Calculated properties

Calculations on a sheet of InGaSe3 (No. 12) (1 ML) with r2SCAN (remark: doubtful) yield a mean electron mass of 0.28 electron masses. With GAM, we obtain for Ta2Nb3C4 (No. 12) a density of states within about 0.4 eV of the Fermi level of 0.333 states/eV per atom. Calculations on Sr2UNiO6 (No. 225) with TM yield a computed band gap of 0.80 eV. Calculations on TiTa2NbC4 (No. 99) with PET-OMAD-S (machine-learned potential) yield a bulk modulus of 287 GPa. With HSE06, we obtain for Mg2In4AlZnSn4 (No. 23) a computed band gap of 0.00 eV. Calculations on Hf substituting for Zn in spinel ZnGa2O4 (Fd-3m) (25% Hf) with r2SCAN yield a lattice constant a of 8.495 Å, a mean distance from the doped site to its 4 nearest neighbours of 1.973 Å and a change in volume per atom of 6.147 %. Calculations on a (100) slab of LaMnSi (No. 129) (d_slab = 10.0 Å) with rev-vdW-DF2 yield a density of states within about 0.2 eV of the Fermi level of 0.815 states/eV per atom, a spin polarisation near the Fermi level of -14.23 % and a largest spin moment on one atom of 2.063 μB. Calculations on a (11-20) slab of ScCuIn (No. 194) (d_slab = 9.0 Å) with HSE06 (remark: doubtful: it includes the strain energy of another functional's geometry) yield a surface energy of 1.38 J/m². With PBEsol, we obtain for a neutral missing lithium atom in lithium peroxide (LiO) (No. 136) (32-site supercell) a net spin moment of the cell of 1 μB and a largest spin moment on one atom of 0.189 μB. With r2SCAN, we obtain for a neutral missing zirconium atom in Zr4Co7Ge6 (No. 229) (34-site supercell) a mean outward shift of the defect site's first shell of neighbours of -0.071 Å and a largest shift of a host atom of 0.159 Å. With PBEsol, we obtain for aluminum at the zinc position (8-fold site) in CaCu2Zn9 (No. 191) (substituted fraction x = 1/27) a density of states within about 0.4 eV of the Fermi level of 0.247 states/eV per atom. Calculations on a (100) slab of MoNi2Si2 (No. 127) (d_slab = 16.8 Å) with HSE06 yield a computed band gap of 0.00 eV. With SCAN, we obtain for Zr3Sc5Pb8 (Cm) (remark: doubtful: it includes the strain energy of another functional's geometry) an energy of mixing from ScPb and ZrPb in the Pnma structure of -3.158 meV/atom. With r2SCAN, we obtain for the (11-20) surface of Ta3MoGa2C2 (P3m1) (4.6 Å film) a surface energy of 2.56 J/m². With r2SCAN, we obtain for V5MnFe4 (No. 123) (remark: doubtful) a transverse speed of sound in a polycrystal of 3.806 km/s and an elastic Debye temperature of 531.2 K. With vdW-DF2, we obtain for a (001) slab of MgMnF4 (No. 15) (d_slab = 3.6 Å) an ionization potential of 6.34 eV. Calculations on the neutral fluorine interstitial in ordered Mg0.625Zn0.375O (No. 22) (32-site supercell) with rev-vdW-DF2 yield a net spin moment of the cell of 1 μB and a largest spin moment on one atom of 0.565 μB. With BEEF-vdW, we obtain for a (110) slab of ordered Ba0.25Sr0.75S (No. 123) (d_slab = 15.2 Å) an electron affinity of 2.17 eV. Calculations on a (001) slab of Sc5TiIn6 (No. 71) (d_slab = 6.6 Å) with vdW-DF (remark: doubtful: it includes the strain energy of another functional's geometry) yield a surface energy of 0.91 J/m². With r2SCAN, we obtain for N substituting for P in BeSiP2 (I-42d) (1 in 32) a lattice constant a of 5.085 Å, a lattice constant c of 10.13 Å, a mean distance from the doped site to its 4 nearest neighbours of 1.867 Å and a change in volume per atom of -1.937 %. Calculations on a neutral copper antisite on the zirconium site in ZrAuCu4 (No. 216) (vs. pure elements, 24 atoms/cell) with MACE-MPA-0 (machine-learned potential) yield a defect formation energy of 2.00 eV. Calculations on TiTe2 (R-3m) with LDA yield a density of states within about 0.2 eV of the Fermi level of 0.520 states/eV per atom and a mean Fermi velocity of 3.947 10⁵ m/s. With HSE06, we obtain for Sc5Bi4Se (No. 139) a density of states within about 0.2 eV of the Fermi level of 0.224 states/eV per atom. With vdW-DF3-opt2, we obtain for rhenium at the titanium position in Ti4Co7Ge6 (No. 229) (substituted fraction x = 1/8) a density of states within about 0.4 eV of the Fermi level of 0.830 states/eV per atom.